When YRb$_{2}$SbTe$_{4}$ [P2/m] (in the unit cell of K$_{2}$YSbTe$_{4}$) is calculated with revPBE0, the calculated smallest direct gap is 2.486 eV.

When gallium sesquioxide (Ga$_{2}$O$_{3}$) [R3m] is calculated with GLLB-SC, the calculated smallest direct gap is 3.986 eV. Experimentally, Ga2O3 (β, C2/m) has a smallest direct gap of 4.9 eV (ARPES).

We ran SCAN on CdPb$_{2}$S$_{2}$Se [I4/mmm] and found that its calculated band gap is 0.26 eV.

We ran r2SCAN+D3(BJ) on SnZrTiS$_{6}$ [Cm] (-0.8% (001) biaxial strain) and found that its longest distance from Sn to its first shell of neighbours is 2.651 Å and its strain normal to the (001) plane is 0.517 %.